{"compound": "RuNi₅ intermetallic", "space_group": "Pmmn", "system": "(010) surface plane, 11.2 Å film", "method": "DFT-PBEsol", "net magnetic moment [μB/atom]": 0.22}